LuYO3 in P63/mmc was studied in HSE06 with independent particles, where its Abbe number on HSE06's bands equals 47.1, its electronic permittivity by independent particles on HSE06's bands equals 3.50 and its absorption coefficient at 193 nm on HSE06's bands equals 5.72 per μm.